First-principles data

With DFT (PBE), we obtain for LaYFe4B4 (space group P4/mmm) an E_f of -0.41 eV per atom.
Calculations on AgBiP2S6 (space group P21) with DFT (r2SCAN) yield a static dielectric constant ε_0 of 23.9.
With hybrid DFT (HSE06), we obtain for tetragonal antiperovskite ClHLi2O a calculated electronic band gap of 6.88 eV.
With hybrid DFT (HSE06), we obtain for CsGaSI2 (space group P-1) a calculated electronic band gap of 3.98 eV.